Computed values

Formula & Space group & Theory & Bulk modulus K [GPa] \\
\hline
Co₄NiAg₃ & No. 65 & EAM (force field) & 150 \\
Nb2WMo6 & C2/m & PET-OMAD-S (machine-learned potential) & 241 \\